First-principles data

B3LYP-D4/C-PCM run on the second intermediate in the aqueous cleavage of the Si-O bond of Si(OH)2F-OSiH3 (a cluster model of SiO2) by water, 3 further explicit waters, in pure water, associative path; at this point: adduct finished: silicon–oxygen separation along the bond to the leaving group = 1.667 Å
r2SCAN+rVV10 run on Si(100)-(2×1), with one OH and one H on each dimer, and every OH on the same side of the row, reaction O-H* + SiCl4 → O-SiCl3* + HCl (first ligand exchange), 1.18 nm² cell finished: outward dipole moment of the cell at the transition state relative to the unreacted surface = -0.54 e Å, transition-state Hirshfeld charge of the reacting oxygen atom = -0.19 e, transition-state Hirshfeld charge of the reacting hydrogen atom = 0.11 e, transition-state Hirshfeld charge of the reacting silicon atom = 0.39 e, transition-state Hirshfeld charge of the reacting chlorine atom = -0.18 e, μ_after − μ_before for the surface in this step (per cell, outward component, without any gaseous product) = -0.14 e Å
TASK run on interstitial hydrogen near the interfaces of a HfO2/SiO2 bilayer dielectric on Si(001), interface 1: SiO2/top Si(001) face, depth into amorphous SiO2: 1.6 Å, bonded neighbors: 1 Si (charge +1), 1 Si (charge -1) (remark: one site in one model; shallow levels aren't counted; probably a metastable form) finished: equilibrium trap charge state with EF at Ev of Si = 1 e, stable charge q with the Fermi energy at the bottom of the Si conduction band = -1 e
PBEsol on HSE06 geometries run on β-SiC, O atom occupying a C lattice site adjacent to a Si vacancy, 3C polytype, charge +1, spin 3/2, about C3v symmetry, nucleus: Si with 4 C at 1.88 to 1.89 Å, 4.6 Å from the atom with the most spin, mean of 3 alike (remark: a state with opposed spins is lower; not HSE06's ground state; the isotropic part lacks core polarization) finished: isotropic ²⁹Si hyperfine parameter A_iso = -1.92 MHz, silicon-29 dipolar hyperfine coupling constant (A∥ − A_iso)/2 = -0.54 MHz
RPBE + transition-state theory with r2SCAN vibrations run on RhSi in Pnma, Rh vacancy (remark: the same calculation in r2SCAN missed its lab check on diffusion in compounds; a lower path may exist) finished: log10(D_defect,c / cm² s⁻¹) at 300 °C = -26.6
ωB97X-D3(BJ) run on gas-phase reaction HfCpCl3 + Si(OH)(CH3)(OSiH3)2 → Hf(OSi(CH3)(OSiH3)2)CpCl2 + HCl, second reactant: a molecular model of a silanol beside a methyl; surface modeled: a low-k organosilicate finished: length of the first reactant's hafnium–chlorine bond undergoing reaction = 2.35 Å, Mayer bond index for the Hf-Cl bond that reacts in the first reactant = 1.10, net charge on the Hf atom in reactant 1 by Hirshfeld partitioning = 0.56 e, d(H–O) of the reacting bond in the second reactant = 0.96 Å, MBO of the reacting H–O bond in reactant 2 = 0.93
LAK with a full core hole on r2SCAN geometries run on InGaZnO4 (amorphous, low density, 5.53 g/cm³), O atom (neighbours Ga at 1.82 Å (which has 4 O), Ga at 1.89 Å (3 O), In at 2.06 Å (5 O); 3.01 Å from the defect) at an O vacancy (charge 0; the missing O was bonded to 2 In, 1 Ga and 1 Zn; nearest metals Ga at 1.4 Å, Zn at 1.6 Å, In at 2.5 Å, In at 2.9 Å and Ga at 3.1 Å) (remark: such values missed their lab check; a learned potential made the glass) finished: O K-edge XANES onset shift (same atom, with defect minus without) = -0.65 eV, shift of the intensity-weighted mean energy of the O K-edge absorption vs. the same atom with the defect absent = 0.01 eV
r2SCAN+rVV10 run on AlN(0001), with NH2 on three in four of the top Al atoms and NH3 on the rest, after replacing 1.0 NH2 per nm² by Br, 1.00 nm² cell (remark: the polar slab has an unscreened field) finished: mean Bader charge of added Br bonded to 1 Al = -0.78 e, r(Br-Al), average bond length for added Br atoms bonded to 1 Al = 2.450 Å
DD-RSH-CAM run on rutile SnO2, Ar interstitial finished: d_min(Ar–Sn), q = +2 = 2.47 Å, d_min(Ar–O), q = 0 = 2.34 Å
rev-vdW-DF2 run on Al(CH2CHCH2)(N(CH3)2) adsorbate on the Al/Ir-terminated (110) surface of IrAl finished: r(Al–N) within the adsorbate = 1.95 Å, r(C–N) within the adsorbate = 1.48 Å
HISS run on monoclinic HfO2 in P21/c, Pb on Hf's site, net spin 1 μB at charge -1 and 0 μB at charge -2 (remark: one charge is never the lowest (negative U); such values missed their lab check) finished: vertical emission energy for radiative electron capture at charge state -1 = 1.71 eV, vertical optical ionization energy, electron to the conduction band, initial charge state -2 = 4.03 eV
r2SCAN on HSE06 geometries run on α-Al2O3, C atom occupying an Al lattice site adjacent to a H interstitial, charge +1, spin 1/2, about C1 symmetry, nucleus: O with 4 Al at 1.84 to 1.97 Å, 2.55 Å from the atom with the most spin (remark: this charge is never the stable one) finished: ¹⁷O quadrupole coupling constant = 2.44 MHz, spin-up minus spin-down electron count in the atom's Voronoi cell = 0.020 electrons
ωB97M-V//r2SCAN+rVV10 run on Hf(NMe2)4 adsorbed on GaN(0001), with OH on three in four of the top Ga atoms and H2O on the rest, non-dissociative adsorption, θ = 0.95 nm⁻² (remark: not checked against measurements; the slab has an unscreened polarization field; the surface is metastable, as it has a lower form; at best metastable, as a reacted form is lower in r2SCAN+rVV10) finished: E_ads (negative for stable adsorption) = -0.83 eV
hybrid DFT (HSE06) run on Heusler GaNbNi2 in Fm-3m, #225, at the r2SCAN equilibrium geometry (remark: the lattice has imaginary phonons at 295 K in one or more functionals) finished: mean Fermi velocity vF = 5.42 ×10⁵ m/s
r2SCAN+rVV10//rev-vdW-DF2 run on Al(CH3CH(CH2)CH3)2Br adsorbed on Al-terminated Al3Ti(110) (remark: the same calculation in rev-vdW-DF2 missed its lab check on binding energies; some starts fell apart, so it may be short-lived) finished: Gibbs adsorption energy within the harmonic approximation at 200 °C and 10 Pa = -0.04 eV, Gibbs adsorption energy within the harmonic approximation at 300 °C and 10 Pa = 0.26 eV, Gibbs adsorption energy within the harmonic approximation at 400 °C and 10 Pa = 0.56 eV
r2SCAN+rVV10 run on layered hexagonal (held flat) GaN with Sc on 41.7% of the cation sites, stress-free, one quasi-random Ga28Sc20N48 cell finished: Ga effective coordination number = 4.2, mean bond length at Ga sites = 2.014 Å, Sc effective coordination number = 4.7, mean bond length at Sc sites = 2.129 Å, N effective coordination number = 4.4, mean bond length at N sites = 2.060 Å
DFT (r2SCAN) run on oxygen vacancy near the a-SiO2/a-InGaZnO4 interface, 6.3 Å into the amorphous InGaZnO4 from interface 2, total charge 0, reaction: the O vacancy + H2 → 2 H on its cations (remark: one path at one site in one model; the products have a lower arrangement; not checked against measurements) finished: back-reaction barrier, Eb,rev = 0.73 eV
DFT (LDA) run on α-PbO2-type TiO2 with 1 Hf for Ti in 16 formula units, stress-free (remark: the same calculation in r2SCAN+rVV10 missed its lab check; these methods wrongly put other TiO2 phases below rutile; the α-PbO2-type cell's phonons weren't tested) finished: energy relative to rutile = -35.8 meV per formula unit
PBEsol ΔSCF on HSE06 geometries run on SiO2/4H-SiC structure (polar faces) after nitridation, C atom (bonded to 3 Si at 1.81 to 1.85 Å; 1.6 Å from the defect's centre; 0.9 Å into the 4H-SiC from the interface at the C face (000-1) of 4H-SiC) at interstitial H (charge -1; 0.7 Å into the amorphous SiO2 from the interface at the C face (000-1) of 4H-SiC) in a stack (remark: atoms' shifts narrowly missed their lab check; one small model of the interface; the H stays a proton, with its electrons on the stack's own atoms) finished: C 1s chemical shift relative to the same atom in the absence of the defect = -3.58 eV, C 1s chemical shift due to initial-state effects, relative to the same atom in the defect-free system = -3.48 eV, final-state term of ΔEB(C 1s) relative to the same atom in the defect-free model = -0.10 eV
DFT (PBEsol) run on (101) surface of α-cristobalite SiO2 with 4.9 Q³ silanols/nm², band of the O-H stretch of OH bonded to Hf (the highest in wavenumber of 3 such; one mode per cell) at the reacting site before the step Hf-O-H* + HfCl4 → Hf-O-HfCl3* + HCl (earlier: HfCl4 binds at O-H and loses Cl as HCl, then H2O replaces the grafted group's Cl with OH, releasing HCl (three times)), A_cell = 1.6 nm² (remark: such values missed their lab check in r2SCAN+rVV10) finished: harmonic frequency = 3828 cm^-1
ωB97M-V/C-PCM//B3LYP-D4 run on the aqueous cleavage of the Ge-N bond of Ge(OH)3-NHGe(OH)3 (a cluster model of the oxidised surface of a nitride of Ge) by H2O2 (keeping its O-O bond), 3 further explicit waters, etchant at 1 mol/L, associative path (remark: this method missed its lab check; in ωB97M-V/SMD it lies below a neighboring minimum, so is no barrier from that side) finished: Gibbs free energy of the first transition state (Ge-O bond formation and H transfer) relative to the separated reactants at 25 °C = 46.0 kJ mol⁻¹
r2SCAN+rVV10 run on vacuum-separated ZrO2 (010) slab containing 6 cation layers and constructed from the monoclinic structure (space group P21/c), H2O adsorbed on both faces, 2 per 27 Å² on each (remark: the same calculation in HSE06 missed its lab check; sensitive to the arrangement of H; the k-mesh can miss a band edge) finished: ionisation potential from the bulk valence band maximum at the higher-vacuum-level face = 6.06 eV, bulk-referenced ionization potential on the side with the lower vacuum level = 5.52 eV
PBE0-D3(BJ) run on gaseous Nb(NtBu)Br3 finished: Nb-N bond length (central atom to ligand) = 1.713 Å, Nb-Br bond length (central atom to ligand) = 2.440 Å, q(Nb) of the central atom, IAO = 1.12 e, Bader charge of the central Nb atom = 2.17 e
DFT (r2SCAN) run on amorphous 4:2:3 indium-gallium-zinc oxide, In atom (neighbours O at 2.04, 2.18, 2.20, 2.24, 2.31 and 2.31 Å; nearest metal Zn at 3.18 Å; 5.31 Å from the defect) at an O vacancy (charge +1; the missing O was bonded to 1 In, 1 Ga and 1 Zn; nearest metals Ga at 1.9 Å, Zn at 2.3 Å, In at 2.6 Å, Zn at 3.0 Å and In at 3.5 Å) (remark: a learned potential made the glass; it may ionize in a larger cell; this form is never the stable one in HSE06) finished: s-orbital spin population in the atom's PAW sphere = 0.003 electrons, np↑ − np↓ within the atomic PAW sphere = 0.002 electrons, d contribution to the atomic spin moment inside the PAW sphere = 0.001 electrons